Calculated properties

We ran r2SCAN on Sr4Zr4O11 (space group No. 6) and found that its density is 5.32 g/cm³, its energy above competing phases is 57 meV/atom and its cohesive energy is 6.63 eV/atom.
When Zr2Au3 (space group No. 129) is calculated with PBEsol, the density is 13.73 g/cm³, the energy above competing phases is 25 meV/atom and the states at Fermi level is 0.53 per eV per atom.
We ran r2SCAN on Sc3Ga2Ge3 (space group Cmcm) and found that its volume is 18.3 Å³ per atom.
We ran RPBE on a (101)-oriented surface of tripotassium orthovanadate (space group No. 121) (remark: relaxed again to a volume 9% larger than its try's) and found that its adsorption energy of H by RPBE is 0.63 eV.
When BaTa2V2O11 (space group No. 166) is calculated with r2SCAN+U, the density is 5.13 g/cm³ and the energy above competing phases is -20 meV/atom.
We ran r2SCAN on Ruddlesden-Popper Sr3Mn2O7 and found that its calculated least direct gap is 1.14 eV and its calculated band gap with spin-orbit coupling is 1.12 eV.
We ran r2SCAN on ScRuAl (space group No. 107) and found that its volume is 16.4 Å³ per atom.
When a (213)-oriented surface of MnAl3 (space group No. 139) is calculated with r2SCAN, the surface energy is 1.21 J/m².
We ran r2SCAN on the (12-32) surface of Sr7MgAl12O24Se2 (space group R3m) and found that its surface energy is 1.32 J/m².
When a (001)-oriented surface of Ir7MoN16 (space group No. 1) is calculated with r2SCAN, the surface energy is 1.87 J/m².
When Sr3IrZn3 (space group No. 12) is calculated with r2SCAN, the formation energy is -0.29 eV per atom.
When V5CAs3 (space group No. 193) is calculated with r2SCAN, the net magnetic moment is 0.00 μB per atom.